Calculated properties

Ba5As2Te2 [C2/m] was studied in DFT (r2SCAN), where its net magnetic moment μ equals 0.0 μB per atom. Within DFT (r2SCAN), SnPd2Sb [P-6m2, #187] is found to have a net magnetic moment μ of 0.0 μB per atom. Within DFT (r2SCAN), 3C-SiC [F-43m, #216] is found to have a net magnetic moment μ of 0.0 μB per atom. Within DFT (r2SCAN), LiOH·H2O [C2/m, #12] is found to have a net magnetic moment μ of 0.0 μB per atom. Within r2SCAN+U, Mn3B2O6 [Pnnm, #58] (remark: the magnetic order is undecided) is found to have a net magnetic moment μ of 0.0 μB per atom. tetragonal BiOI [P4/nmm] was studied in optB86b-vdW, where its net magnetic moment μ equals 0.0 μB per atom. Within r2SCAN+rVV10, TaNdO4 [Pnma, #62] (remark: 4f moments left out) is found to have a net magnetic moment μ of 0.0 μB per atom. Within r2SCAN+U, UNa2F6 [P-3, #147] (remark: the magnetic order is undecided) is found to have a net magnetic moment μ of 0.0 μB per atom. Mn2NBr [P4/mmm, #123] was studied in r2SCAN+rVV10, where its net magnetic moment μ equals 0.0 μB per atom. Within DFT (r2SCAN), Ga5Co2Fe [P42/m, #84] is found to have a net magnetic moment μ of 0.5 μB per atom. Zr4GdC4N [P4/nmm, #129] was studied in DFT (r2SCAN) (remark: the magnetic order is undecided), where its net magnetic moment μ equals 0.7 μB per atom. Within r2SCAN+rVV10, NiHf5Sb3 [P63/mcm, #193] is found to have a net magnetic moment μ of 0.0 μB per atom.